Simulation summary

Crystal & Space group & System & Functional & Remark & Result \\
\hline
orthorhombic HfO$_4$Zr & Cmmm & As interstitial defect & DFT-r2SCAN & the spin is unsure; a lower state may be missing & unpaired-spin count for q = +5 0.0; unpaired-spin count for q = -1 0.0; unpaired-spin count for q = -3 0.0; unpaired-spin count for q = -4 1; unpaired-spin count for q = -5 0.0; μ_As in the PAW sphere at defect charge state q = -4 -0.02 μB \\
adsorbate-free Si(001)-2×1 with one Sn atom on the nearest crystallographically similar top site not bonded to the site & - & reaction PH3(g) → PH2* + H* (dissociative adsorption) at the two atoms of one dimer (bare Si and bare Si), 2.36 nm² surface cell & RPBE//r2SCAN+rVV10 & not checked against measurements & reaction energy with the separated reactants as the zero of energy, to the product -1.68 eV \\
Si vacancy near the SiO$_2$/4H-SiC(0001) and (000-1) interfaces & - & 6.4 Å deep in 4H-SiC from interface 2, SiO$_2$ on the (000-1) C face, 4-fold C-coordinated site & TASK & one site in one model; the same calculation in HSE06 missed its lab check & E(-1/-2) − E$_V$ in terms of the 4H-SiC valence band edge 1.98 eV; E(-2/-3) − E$_V$ in terms of the 4H-SiC valence band edge 2.35 eV; E(-3/-4) − E$_V$ in terms of the 4H-SiC valence band edge 2.87 eV \\
free-standing single layer of 1T-PtSe$_2$ with one adsorbed platinum atom & - & - & DFT-HSE06 & a hybrid suits the metal reservoir poorly; not checked against measurements & formation enthalpy of the neutral defect with respect to fcc Pt 2.19 eV; E$_f$ (q = 0, Pt-rich) 2.19 eV; E$_f$ (q = 0, Se-rich) 3.74 eV \\
cubic MgO(311) surface & Fm-3m & 16.4 Å slab cleaved between layers 0.63 Å apart to expose O and Mg on opposite faces, positions optimized in the 1×1 cell, oxygen lying 1.81 Å below the highest atom of the magnesium face & DFT-r2SCAN & may depend on the slab's thickness & outward displacement from the ideal bulk position 0.10 Å; lateral displacement relative to the bulk-terminated position 0.02 Å; QTAIM atomic charge -1.74 e; shortest O-Mg interatomic distance 2.081 Å; atomic moment μ$_{at}$ 0.00 μB \\
OH-terminated amorphous SiO$_2$ (4.1 OH nm⁻²) & - & (cyclopentadienyl)tris(dimethylamido)hafnium adsorbed on a full inhibitor layer of acetic acid (bound by AcOH + OH* → C2H3O2* + H2O; 3.4 per nm²), less one molecule per cell,, 1.45 nm² supercell & optB88-vdW//r2SCAN+rVV10 & not checked against measurements; one patch of a glass that a learned potential made; the slab has a lower form & adsorption energy for molecular (undissociated) adsorption, negative if favourable -1.21 eV \\
clean α-Al$_2$O$_3$(0001) slab & - & F atom (bonded to C; one of 7 alike) of intact adsorbed octafluorocyclobutane, surface coverage 0.73 nm⁻² & PBEsol ΔSCF on r2SCAN+rVV10 geometries & its lab check passed, but had no case like this; less sure, as electrons probably drifted into a level that the hole pulls down & F 1s XPS binding energy referred to the vacuum level of the surface before adsorption and calibrated to a single measured peak 694.56 eV \\
hydroxylated m-ZrO$_2$(-111) with 4.5 × 10¹⁴ bridging OH/cm² & - & dimethylbis(methylcyclopentadienyl)hafnium adsorbed, 1.33 nm² supercell & r2SCAN+rVV10 & - & dipole moment change per cell upon adsorption (positive end outward = positive) -0.01 e Å; zero-point energy (ZPE) contribution to the adsorption energy 0.02 eV; harmonic-limit adsorption entropy at 250 °C, 1 bar -191 J/(mol K) \\
the reaction Ni(Cp)* → Ni(cyclo[CCHCHCHCH])* + H* on Al/Ni-terminated NiAl(110) precovered with 1.8 Ni(Cp) per nm² & - & 1.64 nm² cell & harmonic transition-state theory on r2SCAN+rVV10//rev-vdW-DF2 & the same calculation in rev-vdW-DF2 missed its lab check on clean surfaces' barriers & log10 of the rate constant of the forward reaction in s⁻¹ at 200 °C -4.4; log10 of the rate constant of the forward reaction in s⁻¹ at 300 °C -1.4; log10 of the rate constant of the forward reaction in s⁻¹ at 400 °C 0.8; log₁₀(k_−1/s⁻¹), reverse step, per site with θ = 1 for each reacting adsorbate, T = 300 °C 4.1 \\
Mn_6 cluster on 1L-MoS$_2$ & - & lowest-energy isomer identified, without surface reaction & r2SCAN+rVV10 & this method missed its lab check & energy released per atom when isolated adatoms aggregate into the cluster (positive if exothermic) 0.84 eV; adatom detachment energy (one atom, final state an isolated adatom) 0.96 eV; binding energy per atom relative to free atoms (positive = bound) 1.89 eV \\
electron-induced heterolytic cleavage MnO$_3$Cl → MnO$_3$⁺ + Cl⁻ with isomerization of the cation in the gas phase & - & - & B2GP-PLYP-D3(BJ)//ωB97X-D3(BJ) & not checked against measurements; the double hybrid and the other functionals disagree & reaction threshold energy from thermochemistry at 0 K 14.30 eV \\
C6H6 adsorbed on Ru(10-15) & - & - & detailed balance with unit sticking on optB88-vdW//rev-vdW-DF2 & the same calculation in rev-vdW-DF2 missed its lab check on binding energies & log10(k$_{des}$/s⁻¹) at 200 °C -8.6; log10(k$_{des}$/s⁻¹) at 300 °C -4.2; log10(k$_{des}$/s⁻¹) at 400 °C -1.2 \\